Ca2H2BrI (P4mm) by r2SCAN+D3(BJ) → m_e* 0.60 m_0
Pd4AuSn (C2/m), +0.75% uniaxial strain along [001] by HSE06 → frequency of the lowest Γ-point optical mode (negative values denote imaginary frequencies) 94.38 1/cm
Zn2GeTe4 (I-4) by SevenNet-l3i5 (machine-learned potential) (remark: without LO-TO splitting) → ω_max(Γ) 229 1/cm
YAl2 (P6/mmm), (0001) plane strained biaxially by +2%, remaining dimensions unchanged by MACE-MPA-0 (machine-learned potential) → strain-induced change in total energy 9.911 meV/atom, average of the two in-plane principal stresses (tension taken as positive) 3.627 GPa
Cu2CdGeTe2Se2 (C2) by r²SCAN → volume 26 Å^3/atom
In2AlGaN3P (Cm) by r²SCAN → crystallographic density D_x 5.432 g cm⁻³, avg. NN distance r_NN 2.052 Å, lattice parameter along the a axis 13.11 Å, lattice parameter b 3.426 Å, c-axis length 6.079 Å, angle between the a and c axes of the conventional cell 116.6 degrees
8H-ZnS by HISS → frequency of the lowest Γ-point optical mode (negative values denote imaginary frequencies) 35.19 1/cm
MgHg2Te3 (Cmc2_1) by WC → volume 35 Å^3/atom
LaZrPd2Sb2 (P-3m1) by SevenNet-0 (machine-learned potential) → modulus of rigidity (Hill average) 22.22 GPa, E_Hill 61.80 GPa, elastic stiffness constant C11 154.5 GPa, elastic stiffness constant C12 96.56 GPa, elastic stiffness constant C13 74.64 GPa, elastic stiffness constant C33 94.49 GPa
K2Tl3InI6 (C2) by PBEsol (remark: doubtful) → m_e* 0.48 m_0
Sr2CN2F2 (P-3m1) by r²SCAN → frequency of the lowest Γ-point optical mode (negative values denote imaginary frequencies) 69.40 1/cm, κ_lat ⊥ c at room temperature 6.556 W/mK
GeSiO4 (Cmmm), at 16 GPa by WC → calculated band-gap energy 3.6 eV
La3CuGe3 (Imm2), -2% biaxial strain in the (001) plane by TASK → D(E) averaged from about 0.2 eV below to about 0.2 eV above E_F 0.681 states/eV per atom
Al4SbP3 (P21) by HISS → calculated minimum direct energy gap 1.501 eV
Na2Li2SrP2 (R-3m) by SG4 → volume 20 Å^3/atom
Sc4PSe3 (Pm-3m), under biaxial strain of +1% in the (111) plane by PBEsol → frequency of the lowest Γ-point optical mode (negative values denote imaginary frequencies) 71.66 1/cm